When BaSbTe2F (C2/m) is calculated with LAK (remark: doubtful: it includes the strain energy of another functional's geometry), the energy of formation is -1.7 eV per atom.
We ran DFT (PBEsol) on Ti3CoS6 (R3) (R3 ordered phase, 50% dissimilar pairs) and found that its net moment is 0.1 μB per atom. In the lab, Ti3CoS6 (phase not stated) shows a saturation moment per atom of 0.05 μB (saturation moment, per intercalated metal atom).
When NaBrI6 (R-3m) is calculated with DFT (PBEsol), the bulk modulus is 14 GPa.
We ran DD-r2SCANH on Cs2InBr5 (P4/mmm) (at the lattice parameters of Cs2InCl5) and found that its calculated smallest direct gap is 4.399 eV.